First-principles data

- bare (0001) β-Si3N4, As atom (in AsH; bonded to H, and to N and Si of the surface) of reacted AsH3 (split into AsH (on N and Si), H (on Si) and H (on N)), surface coverage 0.67 nm⁻²: r2SCAN ΔSCF on r2SCAN+rVV10 geometries (remark: its lab check passed, but had no case like this; the surface is metastable, as it has a lower form; its calibration, in a metal, may not carry over; other products may be lower) As 3d5/2 core-level binding energy (CLBE, from the surface's pre-adsorption vacuum level, aligned to one measured peak) 47.70 eV